DFT results

Crystal; Space group; Method; Result
Cl4CsIn2Rb; P2/m; r2SCAN+rVV10; "electron occupation of the 5p subshell per cesium atom 6.0; centre of gravity of the occupied Cs 5p states with respect to the top of the valence band -7.62 eV; electron occupation of the 4p subshell per rubidium atom 6.0; centre of gravity of the occupied Rb 4p states with respect to the top of the valence band -10.26 eV; electron occupation of the 5s subshell per indium atom 1.9; centre of gravity of the occupied In 5s states with respect to the top of the valence band -2.26 eV"
Mo8Nb3Ta; Immm; DFT (r2SCAN); calculated E_gap 0.0 eV